## InAs (indium monoarsenide) (space group #216), Shockley partial with its Burgers vector at 90° to the dislocation line, Burgers vector 1/6⟨112⟩, line along ⟨110⟩, glide plane (111), core structure: glide set, with the single-period reconstruction, dipole array with cores 21 Å apart
LAK on r²SCAN geometries results
remark: not checked against measurements; a filled level lies in the conduction band, which a lone core would probably empty
average line energy of the As- and In-terminated dislocation cores, sum of core, elastic strain and fault terms: 0.492 eV/Å

## near-interface V_O in a HfO₂/SiO₂/Si(110) heterostructure, 1.9 Å into the amorphous SiO2 from interface 1, the upper (110) face of Si against SiO2, total charge 0, reaction: Si-Si + H2 → Si-H + H-Si
r²SCAN+rVV10 + transition-state theory with a kT/h prefactor results
remark: one path at one site in one model; not checked against measurements
log10 k_f (k_f in s⁻¹, ZPE-corrected) at 125 °C: -7.9
log10 k_f (k_f in s⁻¹, ZPE-corrected) at 400 °C: 0.9
log10 of the backward rate constant in s⁻¹, including ZPE correction, at 125 °C: -13.1
log10 of the backward rate constant in s⁻¹, including ZPE correction, at 400 °C: -2.2

## interstitial oxygen in low-density amorphous InGaZnO₄ (5.53 g/cm³), site mean
HISS results
remark: a learned potential made the glass; not checked against measurements, and a related check on crystals missed
transition level (0/2−) below E_c: 1.51 eV
transition level (0/2−) above E_v: 1.90 eV

## reaction Mo((CH3)3CN)2(N(CH3)2)2* → Mo((CH3)3CN)2(N(CH3)2)* + N(CH3)2* on Mo(110) precovered with 9.1 H per nm², slab area 1.75 × 10⁻¹⁴ cm² per cell
rev-vdW-DF2 results
Mo–N distance in the transition state, breaking bond: 2.81 angstrom
magnitude of the TS imaginary frequency with the slab atoms held fixed: 216 cm^-1
total net Bader charge of the adsorbed species in the TS geometry: -1.55 e
zero-point energy correction to the forward activation energy: -0.03 eV